Calculated properties

| crystal | space group | case | method | remark | result | observed |
|---|---|---|---|---|---|---|
| Pt2GaSb | P-6m2 | - | r2SCAN | - | mean energy for a set of vacant lattice sites 1.04 eV | - |
| arsenopyrite-type FeAsTe | - | - | r2SCAN | - | ρ_calc 7.99 g cm⁻³; decomposition energy ΔEd (compound minus competing phases) -6 meV atom⁻¹; cohesion energy 3.38 eV per atom | density 7.98 g/cm³ (arsenopyrite type, 298 K, X-ray density) |
| Nb3Se4S2 | C2/m, #12 | - | r2SCAN+rVV10 | - | mean atomic volume 21 Å³ per atom | - |
| Ni5SbTe2 | I4/mmm, #139 | - | PBEsol | - | ΔHf -0.2 eV per atom | - |
| Sc2TeSe2 | Immm | - | HSE06 | - | calculated direct band gap 2.11 eV; ρ_calc 4.62 g cm⁻³; decomposition energy ΔEd (compound minus competing phases) 34 meV atom⁻¹ | - |
| lutetium zirconium nitride LuZrN2 | R-3m, #166 | neutral N-site vacancy | r2SCAN | - | change in net magnetic moment per vacancy 0.00 Bohr magnetons | - |
| β-silver telluride | - | (30-4)-oriented surface | RPBE | relaxed again to a volume 10% larger than its try's | RPBE-calculated adsorption energy E_ads for CO -0.17 eV | - |
| zirconium niobium nitride ZrNbN2 | P4/mmm, #123 | - | r2SCAN+rVV10 | - | ρ_calc 7.78 g cm⁻³; decomposition energy ΔEd (compound minus competing phases) 132 meV atom⁻¹; cohesion energy 7.18 eV per atom; density of states at the Fermi level 0.44 per eV per atom | - |
| ZrGe2O6 | P-31m, #162 | - | HSE06 | - | calculated direct band gap 5.50 eV; calculated Eg^SOC 5.32 eV | - |
| strontium tin nitride Sr4SnN4 | P-1, #2 | (-113)-oriented surface | r2SCAN+rVV10 | - | surface energy 0.9 J/m² | - |
| PtAu2Sn4 | C2/m | - | r2SCAN+rVV10 | - | net magnetization 0.0 μB/atom | - |
| Sb10Se3 | R-3m, #166 | - | r2SCAN+rVV10 | - | net magnetization 0.0 μB/atom | - |
| niobium carbide Nb10C7 | C2/m, #12 | - | LDA | - | net magnetization 0.0 μB/atom | - |
| copper(II) chromate | Cmcm, #63 | (010)-oriented surface | r2SCAN | - | ionization potential (IP) 8.0 eV | - |
| Li3NiSb4O12 | P1 | - | r2SCAN | the magnetic order is undecided | net magnetization 0.0 μB/atom | - |
| BaPm2F8 | C2/m | - | r2SCAN+rVV10 | - | bulk modulus 85 GPa | - |
| ZrOsSi | P-62m | no spin | r2SCAN | - | mean atomic volume 16 Å³ per atom | - |
| RhSbAs | P21/c, #14 | - | r2SCAN | - | lowest antisite pair formation energy 0.38 eV | - |
| Fe-Ir compound Fe5Ir4 | I4/mmm, #139 | Cu at infinite dilution | r2SCAN | - | solution enthalpy ΔH_sol of copper 0.03 eV; enthalpy of solution of Cu at saturation 0.03 eV; change in crystal volume on incorporating a single copper impurity -0.5 Å³; solution enthalpy difference (at saturation minus from the element) 0.00 eV | - |
| LiBaSb | P63/mmc | - | r2SCAN | - | bulk modulus 32 GPa | - |
| zinc metagermanate ilmenite | - | Na interstitial defect | a hydrogen-like model (on r2SCAN's band mass) | a hydrogen-like estimate | depth of the donor charge transition level from the CBM 0.02 eV; trap depth of the deepest defect level, relative to the nearest band edge 0.02 eV | - |
| D03 Ta3W | Fm-3m | - | revTPSS | - | net magnetization 0.0 μB/atom | - |
| CoPSe | Pbca | - | HSE06 | - | calculated E_gap 1.5 eV | - |
| Sc2GeO5 | C2/c, #15 | - | r2SCAN | - | calculated E_gap 4.6 eV | - |